dried amorphous SiO2, with strained, exposed Si and 1.4 free OH per nm², C atom (in C4H8O; bonded to 3 H and C) of reacted butanal (inserted into a surface Si-O bond), coverage 0.69 per nm² by r²SCAN+rVV10 (remark: one small patch, and a learned potential made the glass; the surface is metastable, as it has a lower form; other products may be lower) → carbon–hydrogen bond length 1.09 Å, internuclear distance of the carbon-carbon bond 1.52 Å, Δz above the uppermost heavy atom of the adsorbate-free surface 2.0 Å